With PBEsol, we obtain for a film, in (110) orientation, of Mg₄AgIn₅ (around 9 angstroms thick, outermost indium swapped out for tin) (remark: doubtful: a label or description may not fit the structure that was computed) a minimum distance d_min from a substitution site to any atom in the rest of the slab of 2.874 Å. With PBEsol, we obtain for a film, in (001) orientation, of CsF₂ (around 11 angstroms thick, outermost fluorine swapped out for bromine) (remark: doubtful) a minimum distance d_min from a substitution site to any atom in the rest of the slab of 2.063 Å.